crystal; space group; case; functional; result; experiment
TlGaSeTe; P4mm; -; GGA-PBEsol; "density of states within about 0.2 eV of the Fermi level 0.403 states/eV per atom; mean Fermi velocity 6.531 10⁵ m/s"; -
MoPt2-type VNi2; -; under uniaxial strain of -2% in the [010] direction; GGA-PBEsol; "density of states within about 0.2 eV of the Fermi level 0.853 states/eV per atom; mean Fermi velocity 3.397 10⁵ m/s; energy relative to the unstrained cell 2.079 meV/atom; uniaxial stress, positive in tension -2.670 GPa"; -
manganese telluride (MnTe); P63/mmc, #194; (0001) biaxial strain, ε_∥ = +2.4%, ε_⊥ = 0; GGA-PBE; "density of states within about 0.2 eV of the Fermi level 1.228 states/eV per atom; mean Fermi velocity 2.246 10⁵ m/s; spin polarisation near the Fermi level -40.13 %; largest spin moment on one atom 2.576 μB"; unstrained MnTe (NiAs type, P63/mmc): ordered moment 5 μB (for Mn)
CuSiO3; Pmn21; -; DFT-LDA; density of states within about 0.2 eV of the Fermi level 0.335 states/eV per atom; -